Simulation summary

* Ag5Au4 (110) (I4/mmm), thickness t = 12.2 Å: TASK density of states within about 0.2 eV of the Fermi level 0.256 states/eV per atom
* Ag2CuPS4 (I-4), As substituting for P, 1 in 4: GW (G₀W₀@r2SCAN) computed widest gap near the Fermi level 1.739 eV, computed gap between filled and empty levels 1.739 eV
* CaO5V2 (Pmmn), In atom occupying a vanadium lattice site (In_V), 1 out of 8: HSE03 (remark: not the ground state; doubtful) computed widest gap near the Fermi level 1.566 eV
* YZn2Al2 (I4/mmm), Ga substituting for Al, 1 in 10: DFT-r2SCAN substitution energy -0.02 eV
* AlZn3 (I4/mmm), neutral Al-site vacancy (VAl), 32 atoms per supercell: BEEF-vdW density of states within about 0.4 eV of the Fermi level 0.331 states/eV per atom
* Ni3PtV6 (Amm2): PET-OMat-S (machine-learned potential) bulk modulus 195 GPa
* ordered Sn0.0625Si0.4375Ge0.5 (P3m1): SevenNet-0 (machine-learned potential) elastic constant C44 27.47 GPa, Poisson's ratio (Hill average) 0.320, Vickers hardness (empirical estimate) 4.483 GPa
* Br6Fr2V (Fm-3m), Fe atom occupying a vanadium lattice site (Fe_V), 1 out of 4: DFT-r2SCAN lattice constant a 10.90 Å, mean distance from the doped site to its 6 nearest neighbours 2.556 Å, change in volume per atom 0.101 %
* Rb2TiF5 (P4/mmm), Cl substituting for F (2-fold site), 1 in 20: DFT-r2SCAN density of states within about 0.4 eV of the Fermi level 0.262 states/eV per atom, spin polarisation near the Fermi level 100 %, net spin moment of the cell 4 μB, largest spin moment on one atom 0.783 μB
* HfTa3C2As2 (P3m1), (11-20) surface, 5.0 Å film: r2SCAN+SOC density of states within about 0.2 eV of the Fermi level 0.481 states/eV per atom
* Pt3GeBi5, (10-10) film, about 11 Å thick (on the ordered crystal's own axes), with Sb for the outermost Bi: TASK work function 4.45 eV
* ordered In0.8Al0.2As0.2Sb0.8 (100) (Imm2), thickness t = 9.0 Å: DFT-HSE06 electron affinity 3.76 eV
* V7Mo2 (C2/m), (100) surface, 17.9 Å film: DFT-r2SCAN mean distance to the nearest neighbour 2.540 Å, distance between the film's outermost nuclei 16.30 Å, shortest distance between two atoms 2.455 Å
* ordered SnSTe0.5Se0.5 (Pmc2_1): TASK onset of strong absorption (10 per μm) 2.243 eV, reflectance at 589 nm 27.86 %, refractive index at 589 nm 3.192, extinction coefficient at 589 nm 0.353, refractive index at 193 nm 2.382, extinction coefficient at 193 nm 2.266
* rhombohedral perovskite potassium metaniobate, Pb atom occupying a Nb lattice site (PbNb), 1 out of 7: AK13 computed widest gap near the Fermi level 2.663 eV, computed gap between filled and empty levels 0.000 eV
* AuHfN (100) (I4/mmm), thickness t = 7.7 Å: mBEEF work function 3.94 eV